Computed values

| Compound | System | Method | Remark | Mass-weighted atomic displacement between the relaxed -1 and -2 charge states [amu^½ Å] | max. atomic displacement, -1/-2 [angstrom] |
|---|---|---|---|---|---|
| monoclinic HfO2 | V(Hf)-W(Hf) associate, M_tot = 1 μ_B at q = -1, M_tot = 0 μ_B at q = -2 | DD-r2SCAN | one charge is never the lowest (negative U) | 3.36 | 0.22 |